Calculated properties

| formula | symmetry | case | functional | remark | result |
|---|---|---|---|---|---|
| freestanding (111)-oriented HfO$_2$ thin film 5 cation layers thick, cut from the ferroelectric orthorhombic Pca2_1 phase | - | polar axis c, with 1 × (Cl⁻ added on the positive face and H⁺ added on the negative face) per 45 Å² cell | r2SCAN+rVV10 | not checked against measurements | E$_{surf}$ (mean of both faces, relative to the crystal and free HCl at 0 K) 1.23 J m⁻²; energy measured from the monoclinic (P21/c) bulk and a reservoir of free HCl at 0 K 389.0 meV per cation; polymorph energy of the bulk from which the slab was cut, measured from the monoclinic (P21/c) bulk 44.8 meV per cation; HCl uptake energy of the bare film, normalised to the number of charge pairs placed on its faces (negative if favourable) -3.001 eV |
| LaNiSb | P63/mmc | r2SCAN structure | LAK + Boltzmann transport with a constant mean free path | the same calculation in r2SCAN missed its lab check; the mean Hall coefficient's sign depends on the scattering that is assumed; so anisotropic that a polycrystal's value can lie far from the mean | ordinary Hall effect (OHE) coefficient in a weak a-axis magnetic field at 295 K (negative for electrons) -6.93 ×10⁻¹⁰ m³/C; low-field ordinary Hall coefficient R$_H$ at 295 K for B ∥ c -0.947 ×10⁻¹⁰ m³/C; directionally averaged low-field Hall coefficient R$_0$ at T = 295 K -4.94 ×10⁻¹⁰ m³/C |
| amorphous In-Ga oxide (In:Ga = 1:2) | - | hydroxyl's O at interstitial H (charge -1; with two electrons trapped on metals) | LAK on r2SCAN geometries | such values missed their lab check; a learned potential made the glass; some sites may ionize in a larger cell; most sites include a lasting rearrangement of the glass; most sites are probably less stable than at charge +1 | mean magnitude of the ¹⁷O quadrupolar coupling constant C_Q over 8 sites 5.97 MHz; lower end of the range of ¹⁷O C_Q magnitudes across 8 sites 5.05 MHz; maximum absolute nuclear quadrupole coupling constant C_Q of oxygen-17 among 8 sites 6.70 MHz; site-to-site variation in the absolute ¹⁷O quadrupole coupling constant C_Q (1σ, 8 sites) 0.60 MHz |
| alpha-quartz SiO2 | P3221 | vanadium (V, which isn't a vacancy) on Si's site, charge 0, spin 1/2, about C2 symmetry, nucleus: O with 1 Si at 1.62 Å and 1 V at 1.76 Å, 1.76 Å from the atom with the most spin, mean of 2 alike | HSE | - | ¹⁷O principal hyperfine coupling constant (smallest in magnitude) 5.36 MHz; principal component of A(¹⁷O) with the second-largest magnitude -8.72 MHz; largest-magnitude principal value of the ¹⁷O hyperfine tensor 11.0 MHz; core contribution to the ¹⁷O Fermi contact term 0.26 MHz |
| the aqueous cleavage of the Si-O bond of Si(OSiH3)(CH3)2-OSiH3 (a cluster model of a low-k organosilicate) by HF with H3O⁺ | - | 3 further explicit waters, etchant at 1 mol/L, its parts already together, direct path with no adduct | PBE0-D3(BJ)/SMD//B3LYP-D4 | this method missed its lab check | activation free energy at 25 °C (largest rise from the reactants or any earlier minimum) 84.6 kJ/mol; lg(k/s⁻¹) per bond from Eyring theory at 25 °C and c(preassociated etchant) = 1 mol/L -2.0 |
| TaC | Fm-3m | Li migration by the vacancy mechanism, on Ta's site, paired with a vacancy of Ta | PBEsol on r2SCAN geometries | not checked against measurements; the lowest pair isn't fully relaxed; may not be converged with the cell's size | solute–vacancy binding energy (positive = attractive) -0.20 eV |
| the gas-phase ion-pair formation e⁻ + B(O)H → BH⁺ + O⁻ + e⁻ | - | - | ωB97M-V//ωB97X-D3(BJ) | not checked against measurements | thermochemical threshold at 0 K 17.85 eV |
| monoclinic ZrO$_2$ | #14 | (Ge$_{\mathrm{Zr}}$–N$_{\mathrm{O}}$) defect complex, charge -1, at a 4-fold site of O, C1 symmetry, atom: the defect's N, with 1 Ge, 3 Zr and 3 O as neighbours | RPBE at r2SCAN's lattice | - | Einstein wavenumber ν̃_E in the stiffest direction with the remaining atoms held fixed 619 cm⁻¹ |
| reaction of SiF$_4$ with HCOOH to form SiF$_3$OCHO and HF in the gas phase | - | - | r2SCAN-D4//ωB97X-D3(BJ) | - | ΔH of reaction at 298 K 58.7 kJ/mol |
| interstitial H near the interface of GeO2 on Ge(001) | - | 3.7 Å into the amorphous GeO2 from interface 1, bonded to 1 O at charge +1, bonded to 1 O at charge -1 | HSE | one site in one model; one charge is only metastable; the H stays a proton, with its electrons on the stack's own atoms; this method missed its lab check | ΔQ (0/-1) 6.6 amu^½ Å |
| SiCl$_4$* → SiCl$_3$* + Cl* on the Si-terminated NiSi$_2$(111) surface | - | - | RPBE//rev-vdW-DF2 | not checked against measurements | Δ$_r$E for separately adsorbed species -0.80 eV |
| elementary step CCHCHC(O)CHC* + * → CCHCHCCHC* + O* on Rh(111) | - | - | rev-vdW-DF2 | this method missed its lab check | intrinsic activation energy of the surface step, from the adsorbed reactant 0.88 eV |
| clean (010) face of orthorhombic NiSi (Pnma, shortest axis b) | - | C atom (in CF; bonded to F, and to 2 Si and Ni of the surface) of reacted CF2 (split into CF (on Ni and Si) and F (on Si)), coverage 0.89 per nm² | r2SCAN on r2SCAN+rVV10 geometries | the thin slab distorts; the surface is metastable, as it has a lower form; other products may be lower | ground-state QTAIM charge of C -0.86 e; Bader charge of C with the core hole (hole charge included) -1.06 e; Bader electron gain ΔN of the adsorbate in response to core ionization (overestimates the transferred charge) 0.94 |
| dissociative electron capture by gaseous TiF$_2$(OH) to form the TiF$_2$⁻ anion and neutral OH | - | - | CCSD(T)//ωB97X-D3(BJ) | not checked against measurements | thermochemical threshold at 0 K 4.25 eV |
| SrNi$_2$P$_4$ | #70 | r2SCAN structure, axes a < b < c | r²SCAN | - | ballistic conductance per unit area across the (111) plane 0.304 ×10¹⁵ S/m² |
| B3 AlAs | - | O$_{\mathrm{As}}$, charge +1, O relaxed off the site, no free-carrier scattering, 1e20 defects/cm³ | HSE06 (partly with r2SCAN force constants) + T-matrix and Boltzmann transport | the same calculation in r2SCAN missed its lab check on dopants that give free carriers; the defect's scattering is probably a little low | suppression of the phonon thermal conductivity at 300 K 68 %; 1/κ$_{defective}$ − 1/κ$_{pristine}$ at 300 K 21 m K/kW |
| L12 VRh$_3$ | - | - | r2SCAN + SOC | not checked against measurements | electron-phonon mass enhancement parameter λ 0.288; transport electron-phonon coupling constant λ$_{tr}$ 0.289; Allen-Dynes logarithmic average phonon frequency 21.0 meV |
| bare (110) face of tungsten | - | reaction TaCl5 → TaCl4* + Cl*, 1.13 nm² cell | optB88-vdW//r2SCAN+rVV10 | not checked against measurements | reaction energy from the separated reactants to the adsorbed products, with the surface annealed -4.81 eV |
| β-Si$_3$N$_4$ (0001) slab with 6.0 surface NH$_2$ and 6.0 surface NH per square nanometer | - | etch step (*N)2(*NH)SiF + HF(g) → (*N)(*NH)SiF2 + *NH (HF breaking the Si-N back bond (to *N), with a neighbouring group of the surface as the proton's relay), 1.50 nm² cell | transition-state theory on r2SCAN+rVV10 | this method missed its lab check on barriers | log10 r (r in s⁻¹ per free site) from the gas phase at 1 Torr, 250 °C -10.8; log10 r (r in s⁻¹ per free site) from the gas phase at 1 Torr, 600 °C -5.5; log10 of the rate coefficient in s⁻¹ for crossing the activation barrier from the adsorbed state, 25 °C -24.0; log10 of the rate coefficient in s⁻¹ for crossing the activation barrier from the adsorbed state, 250 °C -8.3; log10 of the rate coefficient in s⁻¹ for crossing the activation barrier from the adsorbed state, 600 °C 0.0 |
| nitrided SiO2 on the polar faces of 4H-SiC | - | added O atom (bonded to 1 C at 1.37 Å and 1 Si at 1.58 Å with an angle of 143°; 0.5 Å into the 4H-SiC from the interface at the C face (000-1) of 4H-SiC) at interstitial O (charge 0; 0.5 Å into the 4H-SiC from the interface at the C face (000-1) of 4H-SiC) in a stack | r2SCAN ΔSCF on HSE06 geometries | atoms' shifts narrowly missed their lab check; one small model of the interface; a lower structure may be missing; includes this model's interface dipole | oxygen 1s binding energy minus its average over the interior of the amorphous SiO$_2$ lacking the defect -0.32 eV |
| gaseous SbCl2(NH3) | - | name: amminedichloroantimony | ωB97M-V//ωB97X-D3(BJ) | not checked against measurements; a ground state's spin is unsure | adiabatic electron affinity (optimised anion fragmented but still loosely held together) 1.86 eV |
| gas-phase abstraction reaction of MoCl$_4$ with CH$_3$ to give MoCl$_3$ and CH$_3$Cl | - | - | r2SCAN-D4//ωB97X-D3(BJ) | the same calculation in ωB97M-V missed its lab check on activation energies | enthalpy change from separated reactants to the quartet-path TS at 298 K 22.3 kJ/mol |
| second transition state in the aqueous cleavage of the Ga-O bond of [Ga(OH)3-OSi(OH)3]⁻ (a cluster model of a silicate of Ga) by HCl | - | 3 further explicit waters, etchant at 1 mol/L, its parts already together, a path on which the metal first binds the new group; at this point: Ga-O breaks and H transfer | ωB97M-V/SMD//B3LYP-D4 | - | WBI(Ga–O_leaving) 0.38; IAO charge on the central Ga atom 1.20 e; IAO partial charge of the leaving oxygen atom -0.95 e |
| AlCl3 adsorbed on OH-terminated Si(111), with one OH on each top Si atom | - | intact molecule, surface coverage 0.87 nm^-2 | r2SCAN+rVV10 | an idealized termination | vacuum energy level shift on adsorption 1.05 eV |